Q: What does DFT-r2SCAN give for RbSeO₄F [P1̄]?
A: The m_e* is 2.83 m_e.

Q: What does DFT-PBEsol give for Ti3In3Al2 [P-62m]?
A: The formation energy from the elements is -0.23 eV per atom.

Task: estimate the DFT-PBEsol result for Y substituting for Sc in a sheet of Sc2Se3 (1 in 14).
Answer: electron affinity 4.93 eV

Q: What does BEEF-vdW give for Ba3SrHf2Se8 [Pm] (remark: doubtful: it includes the strain energy of another functional's geometry)?
A: The formation energy from the elements is -1.76 eV per atom.